Simulation summary

Calculations on monoclinic ordered ZnS0.75Se0.25 (space group Pm, #6) (+1.5% [001] uniaxial strain, lateral dimensions fixed) with HSE06@PBE yield a computed band-gap energy of 2.82 eV.
Calculations on orthorhombic RuPd2Ni3Si3 (space group Amm2, #38) with r2SCAN yield an E_f of -0.56 eV atom⁻¹.